Calculated properties

At the r²SCAN+D3(BJ) level, a freestanding sheet of ordered Sb₂Se₁.₅Te₁.₅ (space group Cm) (2L) shows a mean distance to the nearest neighbour of 2.911 Å, a height between the outermost atoms of 17.23 Å and a mean spacing of the layers of 10.10 Å.
According to DFT (PBEsol), the (0 0 1) face of ordered Ge₀.₅Si₀.₅O₂ (space group P2₁/c) (d_slab = 9.3 Å) has a mean distance to the nearest neighbour of 1.732 Å, a distance between the film's outermost nuclei of 8.796 Å and a shortest distance between two atoms of 1.639 Å.
According to r2SCAN meta-GGA, the (11-20) surface of GeC5 (space group P3m1) (6.9 Å film) has a mean distance to the nearest neighbour of 1.555 Å, a distance between the film's outermost nuclei of 6.715 Å and a shortest distance between two atoms of 1.374 Å.
At the DFT (PBE) level, the (11-20) surface of SnSiC2 (space group R3m) (8.4 Å film) shows a mean distance to the nearest neighbour of 1.927 Å, a distance between the film's outermost nuclei of 7.200 Å and a shortest distance between two atoms of 1.815 Å.
According to DFT (PBEsol), a (110)-oriented film of CuCl (copper chloride) (thickness ≈ 9 Å, F substituted for the outermost Cl) has a mean distance to the nearest neighbour of 2.098 Å, a height between the outermost atoms of 6.161 Å and a distance from a replaced site to the nearest atom of the rest of the film of 1.926 Å.
At the rev-vdW-DF2 level, a sheet of 2H-WS2 (space group P63/mmc) (5 layers) shows a mean distance to the nearest neighbour of 2.416 Å, a height between the outermost atoms of 28.02 Å and a mean spacing of the layers of 6.215 Å.
According to r2SCAN meta-GGA, the (11-20) surface of ScGaN2 (space group P3m1) (10.1 Å film) has a mean distance to the nearest neighbour of 1.951 Å, a distance between the film's outermost nuclei of 8.676 Å and a shortest distance between two atoms of 1.859 Å.
According to PBE+D3(BJ), a sheet of Cd2ZnCl6 (space group C2/m) (1 layer) has a mean distance to the nearest neighbour of 2.528 Å, a height between the outermost atoms of 2.865 Å and a lattice constant a of 6.497 Å.
According to DFT (PBEsol), the (1 0 0) face of intermetallic TaZrCu (space group I4mm) (d_slab = 4.3 Å) has a mean distance to the nearest neighbour of 2.669 Å, a distance between the film's outermost nuclei of 2.785 Å and a shortest distance between two atoms of 2.480 Å.
According to DFT (PBEsol), the (11-20) face of ordered Al₀.₅In₀.₅N (space group R3m) (d_slab = 6.6 Å) has a mean distance to the nearest neighbour of 1.901 Å, a distance between the film's outermost nuclei of 5.360 Å and a shortest distance between two atoms of 1.808 Å.
At the DFT (PBEsol) level, the (1 1 0) face of CsCl-type RuZr (d_slab = 11.4 Å) shows a mean distance to the nearest neighbour of 2.734 Å, a distance between the film's outermost nuclei of 9.207 Å and a shortest distance between two atoms of 2.636 Å.
According to DFT (PBEsol), the (0001) surface of Ga2Se3 (space group P6122) (9.6 Å film) has a mean distance to the nearest neighbour of 2.391 Å, a distance between the film's outermost nuclei of 7.133 Å and a shortest distance between two atoms of 2.347 Å.